First-principles data

r2SCAN gives a single copper impurity atom in hexagonal C3 Re4 W1 (P-6m2) a dilute heat of solution of Cu of 2.89 eV, an E_sol(Cu) at the solubility limit of 2.89 eV, a Cu-induced volume change per dopant atom of -0.9 Å3 and a ΔH_sol(saturation) − ΔH_sol(elemental reference) of 0.00 eV.